DFT results

Formula  Symmetry  Functional  Result
La3Si2O7Cl3  P21  DFT-r2SCAN  O 2p PDOS per atom integrated over occupied states 5.0; occupied O 2p band center relative to the valence band maximum -2.20 eV; Cl 3p PDOS per atom integrated over occupied states 5.4; occupied Cl 3p band center relative to the valence band maximum -1.32 eV
Cm  Fm-3m, #225  DFT-r2SCAN  occupation number n_6d per Cm atom 2.2; band center ε_6d − EF of occupied Cm states -1.18 eV; occupation number n_5f per Cm atom 7.1; band center ε_5f − EF of occupied Cm states -3.60 eV
C12H12F3NO3S  P1  r2SCAN+rVV10  C 2p PDOS per atom integrated over occupied states 2.7; occupied C 2p band center relative to the valence band maximum -4.52 eV; H 1s PDOS per atom integrated over occupied states 0.7; occupied H 1s band center relative to the valence band maximum -4.85 eV; O 2p PDOS per atom integrated over occupied states 4.7; occupied O 2p band center relative to the valence band maximum -3.05 eV
Mg2FeO3 (magnesium iron oxide)  Cm, #8  r2SCAN+U  Fe 3d PDOS per atom integrated over occupied states 6.2; occupied Fe 3d band center relative to the valence band maximum -3.43 eV; O 2p PDOS per atom integrated over occupied states 5.4; occupied O 2p band center relative to the valence band maximum -3.94 eV
Rb3ThPu2Te6  C2/m  r2SCAN+rVV10  Pu 5f PDOS per atom integrated over occupied states 5.5; occupied Pu 5f band center relative to the Fermi level -0.87 eV; Te 5s PDOS per atom integrated over occupied states 1.7; occupied Te 5s band center relative to the Fermi level -11.42 eV; Te 5p PDOS per atom integrated over occupied states 4.7; occupied Te 5p band center relative to the Fermi level -3.07 eV
V-Ru-Rh-Ga compound VRuRhGa  P4mm, #99  DFT-r2SCAN  V 3d PDOS per atom integrated over occupied states 3.7; occupied V 3d band center relative to the Fermi level -2.65 eV; Ru 4d PDOS per atom integrated over occupied states 7.4; occupied Ru 4d band center relative to the Fermi level -3.15 eV; Rh 4d PDOS per atom integrated over occupied states 8.3; occupied Rh 4d band center relative to the Fermi level -3.43 eV
Cd2AgTeO6  P1, #1  DFT-r2SCAN  Te 5p PDOS per atom integrated over occupied states 1.2; occupied Te 5p band center relative to the valence band maximum -5.66 eV; O 2p PDOS per atom integrated over occupied states 5.1; occupied O 2p band center relative to the valence band maximum -2.88 eV
Hf6Zr2N (hafnium zirconium nitride)  Fm-3m, #225  DFT-r2SCAN  Hf 5d PDOS per atom integrated over occupied states 2.9; occupied Hf 5d band center relative to the Fermi level -1.64 eV; Zr 4d PDOS per atom integrated over occupied states 3.1; occupied Zr 4d band center relative to the Fermi level -1.33 eV; N 2p PDOS per atom integrated over occupied states 4.1; occupied N 2p band center relative to the Fermi level -5.14 eV
Ca3Zr2SnN6 (calcium zirconium tin nitride)  C2/m, #12  DFT-r2SCAN  N 2p PDOS per atom integrated over occupied states 4.4; occupied N 2p band center relative to the valence band maximum -1.96 eV
Rb8Sb2Po  Immm, #71  r2SCAN+rVV10  Rb 4p PDOS per atom integrated over occupied states 6.0; occupied Rb 4p band center relative to the valence band maximum -12.38 eV; Sb 5s PDOS per atom integrated over occupied states 1.8; occupied Sb 5s band center relative to the valence band maximum -7.20 eV; Sb 5p PDOS per atom integrated over occupied states 4.8; occupied Sb 5p band center relative to the valence band maximum -0.34 eV
Hf-W-Co compound Hf9W4Co  P63/mmc, #194  DFT-r2SCAN  Hf 5d PDOS per atom integrated over occupied states 3.0; occupied Hf 5d band center relative to the Fermi level -1.67 eV; W 5d PDOS per atom integrated over occupied states 5.1; occupied W 5d band center relative to the Fermi level -2.09 eV; Co 3d PDOS per atom integrated over occupied states 7.9; occupied Co 3d band center relative to the Fermi level -1.94 eV
GST124  R3m, #160  r2SCAN+rVV10  Te 5s PDOS per atom integrated over occupied states 1.9; occupied Te 5s band center relative to the valence band maximum -11.57 eV; Te 5p PDOS per atom integrated over occupied states 4.2; occupied Te 5p band center relative to the valence band maximum -3.12 eV
Sr2SeAt2  P-3m1, #164  r2SCAN+rVV10  Se 4p PDOS per atom integrated over occupied states 5.5; occupied Se 4p band center relative to the valence band maximum -1.42 eV; At 6p PDOS per atom integrated over occupied states 5.7; occupied At 6p band center relative to the valence band maximum -1.08 eV
Zr2RhIrGe2 (zirconium rhodium iridium germanide)  Pmc21, #26  DFT-r2SCAN  Ge 4s PDOS per atom integrated over occupied states 1.3; occupied Ge 4s band center relative to the Fermi level -9.72 eV; Ge 4p PDOS per atom integrated over occupied states 3.0; occupied Ge 4p band center relative to the Fermi level -3.80 eV
KS2F9  P-1  r2SCAN+rVV10  K 3p PDOS per atom integrated over occupied states 6.0; occupied K 3p band center relative to the valence band maximum -10.84 eV; S 3p PDOS per atom integrated over occupied states 1.8; occupied S 3p band center relative to the valence band maximum -6.57 eV; F 2p PDOS per atom integrated over occupied states 5.3; occupied F 2p band center relative to the valence band maximum -4.18 eV
La-Cu-In compound La4CuIn12  Im-3m, #229  DFT-r2SCAN  La 5d PDOS per atom integrated over occupied states 2.4; occupied La 5d band center relative to the Fermi level -2.20 eV; La 4f PDOS per atom integrated over occupied states 0.1; occupied La 4f band center relative to the Fermi level -1.19 eV; Cu 3d PDOS per atom integrated over occupied states 9.7; occupied Cu 3d band center relative to the Fermi level -3.50 eV
UCoB4 (uranium cobalt boride)  Pbam, #55  DFT-r2SCAN  B 2p PDOS per atom integrated over occupied states 2.4; occupied B 2p band center relative to the Fermi level -4.73 eV
Sc3Hf5P8 (scandium hafnium phosphide)  R-3m, #166  DFT-r2SCAN  Sc 3d PDOS per atom integrated over occupied states 1.9; occupied Sc 3d band center relative to the Fermi level -3.38 eV; Hf 5d PDOS per atom integrated over occupied states 3.0; P 3p PDOS per atom integrated over occupied states 3.9; occupied P 3p band center relative to the Fermi level -4.06 eV
C4H10Cl2FeN2  C2/c  r2SCAN+rVV10  N 2p PDOS per atom integrated over occupied states 3.3; occupied N 2p band center relative to the valence band maximum -6.42 eV; H 1s PDOS per atom integrated over occupied states 0.5; occupied H 1s band center relative to the valence band maximum -6.64 eV; Fe 3d PDOS per atom integrated over occupied states 6.3; occupied Fe 3d band center relative to the valence band maximum -3.16 eV
Zr-Co-Rh compound Zr3Co2Rh  P4/mmm, #123  DFT-r2SCAN  Zr 4d PDOS per atom integrated over occupied states 3.1; occupied Zr 4d band center relative to the Fermi level -2.56 eV; Co 3d PDOS per atom integrated over occupied states 7.7; occupied Co 3d band center relative to the Fermi level -2.54 eV; Rh 4d PDOS per atom integrated over occupied states 8.3; occupied Rh 4d band center relative to the Fermi level -3.26 eV
C14H14Cl2N2O4Zn  C2/c, #15  r2SCAN+rVV10  N 2p PDOS per atom integrated over occupied states 4.1; occupied N 2p band center relative to the valence band maximum -6.18 eV; H 1s PDOS per atom integrated over occupied states 0.6; occupied H 1s band center relative to the valence band maximum -6.20 eV; Zn 3d PDOS per atom integrated over occupied states 10; occupied Zn 3d band center relative to the valence band maximum -5.58 eV
Ni2P5O16  P2/c, #13  r2SCAN+U  Ni 3d PDOS per atom integrated over occupied states 8.0; occupied Ni 3d band center relative to the Fermi level -3.58 eV; P 3p PDOS per atom integrated over occupied states 1.1; occupied P 3p band center relative to the Fermi level -5.97 eV; O 2p PDOS per atom integrated over occupied states 5.0; occupied O 2p band center relative to the Fermi level -3.39 eV
Ir2CoFeTa2Mg2  P-4m2, #115  DFT-r2SCAN  Ir 5d PDOS per atom integrated over occupied states 8.1; occupied Ir 5d band center relative to the Fermi level -3.47 eV
C8H14N4O6P2  P-1, #2  r2SCAN+rVV10  O 2p PDOS per atom integrated over occupied states 5.0; occupied O 2p band center relative to the valence band maximum -2.66 eV; N 2p PDOS per atom integrated over occupied states 3.4; occupied N 2p band center relative to the valence band maximum -6.03 eV
Sc3AsTe3  P63/m, #176  r2SCAN+rVV10  Sc 3d PDOS per atom integrated over occupied states 1.7; occupied Sc 3d band center relative to the Fermi level -2.56 eV; As 4s PDOS per atom integrated over occupied states 1.6; occupied As 4s band center relative to the Fermi level -10.67 eV; As 4p PDOS per atom integrated over occupied states 4.1; occupied As 4p band center relative to the Fermi level -2.63 eV
Zr4SnGe (zirconium tin germanide)  P4/mcc, #124  DFT-r2SCAN  Zr 4d PDOS per atom integrated over occupied states 3.1; occupied Zr 4d band center relative to the Fermi level -1.33 eV; Sn 5s PDOS per atom integrated over occupied states 1.3; occupied Sn 5s band center relative to the Fermi level -8.01 eV; Sn 5p PDOS per atom integrated over occupied states 3.0; occupied Sn 5p band center relative to the Fermi level -2.90 eV
Zr-Nb-Ga compound Zr2NbGa  P4/mmm, #123  DFT-r2SCAN  Ga 4p PDOS per atom integrated over occupied states 2.3; occupied Ga 4p band center relative to the Fermi level -2.16 eV
NiRb2HCl6  C2/m, #12  r2SCAN+U+rVV10  Rb 4p PDOS per atom integrated over occupied states 6.0; occupied Rb 4p band center relative to the valence band maximum -8.44 eV; Ni 3d PDOS per atom integrated over occupied states 8.2; occupied Ni 3d band center relative to the valence band maximum -3.41 eV; H 1s PDOS per atom integrated over occupied states 0.5; occupied H 1s band center relative to the valence band maximum -5.20 eV
K3BiP2O8  P21/m, #11  DFT-r2SCAN  P 3p PDOS per atom integrated over occupied states 1.1; occupied P 3p band center relative to the valence band maximum -4.64 eV; O 2p PDOS per atom integrated over occupied states 5.1; occupied O 2p band center relative to the valence band maximum -2.39 eV
Ti-Rh-Ir compound Ti2Rh3Ir3  Pmmm, #47  DFT-r2SCAN  Ti 3d PDOS per atom integrated over occupied states 2.8; occupied Ti 3d band center relative to the Fermi level -2.47 eV; Rh 4d PDOS per atom integrated over occupied states 8.2; occupied Rh 4d band center relative to the Fermi level -2.92 eV; Ir 5d PDOS per atom integrated over occupied states 7.9; occupied Ir 5d band center relative to the Fermi level -3.20 eV
In3CuPt2YGd2  Amm2, #38  DFT-r2SCAN  Gd 5d PDOS per atom integrated over occupied states 2.1; occupied Gd 5d band center relative to the Fermi level -2.60 eV; Gd 4f PDOS per atom integrated over occupied states 7.1; occupied Gd 4f band center relative to the Fermi level -5.28 eV; Y 4d PDOS per atom integrated over occupied states 2.0; occupied Y 4d band center relative to the Fermi level -2.51 eV
Sc4Zr2Sn3C3 (scandium zirconium tin carbide)  C2/c, #15  DFT-r2SCAN  C 2p PDOS per atom integrated over occupied states 3.4; occupied C 2p band center relative to the Fermi level -2.56 eV